{"compound": "La2Y2NiBi3S", "space_group": "R3m", "method": "r2SCAN+rVV10", "magnetic moment [μ_B/atom]": 0.00}